r2SCAN+rVV10 predicts that the reaction O-HfCl2(OH)* + H2O → O-HfCl(OH)2* + HCl (co-reactant's ligand exchange; following O-H* + HfCl4 → O-HfCl3* + HCl and then O-HfCl3* + H2O → O-HfCl2(OH)* + HCl; the grafted Hf is bonded to one O and one OH of the surface) on α-cristobalite SiO2(101) with single silanols (one OH per surface Si) at 4.9 per nm² (periodic surface cell, 1.63 nm²) has a transition-state Bader charge of the reacting Hf atom of 2.68 e, a transition-state Bader charge of the reacting Cl atom of -0.55 e, a transition-state Bader charge of the reacting O atom of -1.25 e and a transition-state Bader charge of the reacting H atom of 0.48 e.

CCSD(T)//ωB97X-D3(BJ) predicts that the gas-phase dissociation SiMe2Br2 → SiMe2Br + Br (remark: not checked against measurements) has a BDE at 0 K of 4.13 eV.

DFT (LDA) gives polar orthorhombic (Pca21) Hf0.5Zr0.5O2 with Ga on 6.25% of the cation sites and Ta on 6.25% of the cation sites (stress-free, one quasi-random Hf14Zr14Ga2Ta2O64 cell) (remark: not checked against measurements) a B_H of 218 GPa and a Hill-averaged shear modulus of 107 GPa.

scalar-relativistic Hartree-Fock gives a pair of neutral Lu and Tl atoms in vacuum (lowest-lying state found, measured from the free-atom dissociation limit) (remark: not checked against measurements; lacks spin-orbit coupling, which matters here) an interatomic potential energy U(r) at r = 2 Å of 6.703 eV, an interatomic potential energy U(r) at r = 2.2 Å of 2.780 eV, an interatomic potential energy U(r) at r = 2.4 Å of 0.733 eV and an interatomic potential energy U(r) at r = 2.6 Å of -0.288 eV.

r2SCAN+rVV10 predicts that an isolated Ni adatom on NH-terminated TiN(111) (1 ML NH on the sites of the next N layer) (unreacted with the surface) (remark: this method missed its lab check; an idealized termination) has a binding energy relative to the free atom (positive = bound) of 2.97 eV.

r2SCAN+rVV10 gives GaCl3 adsorbed on Ru(0001), with a quarter layer of O in hcp hollows (2×2) (coverage 0.99 per nm², intact) (remark: at best metastable, as a reacted form is lower in r2SCAN+rVV10) a minimum Cl-Ru distance between adsorbate Cl and surface Ru of 2.48 Å, a minimum Ga-O distance between adsorbate Ga and surface O of 1.90 Å and a largest change in Ga–Cl bond distance upon adsorption of 0.187 Å.

r2SCAN-D4//ωB97X-D3(BJ) gives the gas-phase dissociative electron attachment e⁻ + B(allyl)Cl2 → B(allyl)Cl⁻ + Cl (remark: not checked against measurements) a thermodynamic threshold energy at 0 K of 2.95 eV.

HSE06-D3//r2SCAN+rVV10 gives N2H4 adsorbed on Si0.5Ge0.5(100)-(2×1), with one H on each dimer atom (coverage 0.82 per nm², intact) (remark: not checked against measurements; one random arrangement of the alloy) an adsorbate binding energy E_b (more negative = stronger binding) of -0.34 eV.

DFT-HSE06 predicts that interstitial H near the interface of amorphous HfO2 on amorphous InGa3Zn2O8 (1.4 Å into the amorphous InGa3Zn2O8 from interface 1, bonded to 1 O at charge +1, bonded to 1 In + 1 Zn at charge -1, Fermi level at the VBM of amorphous InGa3Zn2O8, against H2 molecules) (remark: one site in one model; includes a wider rearrangement of the stack; not checked against measurements) has an E^f (q = -1) of 3.99 eV.

binary-encounter-Bethe (BEB) theory on Hartree-Fock orbitals with an ωB97M-V threshold gives gaseous Ni(PMe3) (name: (trimethylphosphine)nickel) (remark: not checked against measurements; its ionization threshold is unsure; Hartree-Fock's electronic state may differ from DFT's; a ground state's spin is unsure) a total electron-impact ionization cross section at the peak of 15.0 Å² and a position of the maximum in the electron ionisation cross-section of 80 eV.

r2SCAN+rVV10 gives Mo4 cluster on Ag(111) (unreacted with the surface) (remark: this method missed its lab check; rests on an intact structure that is metastable against reacting with the surface) an energy of the heaped or upright form less the flat-lying form of 0.93 eV.

DFT-HSE06 gives gallium-doped wurtzite Al0.67Sc0.33N (25% of cation sites) (cell and ions relaxed to zero stress, one Al20Sc16Ga12N48 SQS cell, single ferroelectric domain) (remark: not checked against measurements) a stiffness tensor element c11 of 306 GPa, a stiffness tensor element c12 of 146 GPa, a stiffness tensor element c13 of 129 GPa, a stiffness tensor element c33 of 223 GPa and a stiffness tensor element c44 of 95 GPa.